tetragonal LaSi2NbO8 (space group I-4m2), (001) plane strained biaxially by +1.5% by DFT (r2SCAN) → theoretical smallest direct gap 2.564 eV
trigonal In2AuCl3 (space group P-3m1) by DFT-PBE → theoretical smallest direct gap 1.296 eV
trigonal In3ScAl2N6 (space group P31m), same cell size and shape as Ga3ScAl2N6 by RPBE → theoretical smallest direct gap 1.970 eV
rhombohedral SiC (space group R-3m), uniaxial [11-20] strain of -0.8% by GLLB-SC → theoretical smallest direct gap 2.123 eV; vs observed: unstrained SiC (3C, F-43m): smallest direct gap 6.0 eV (298 K)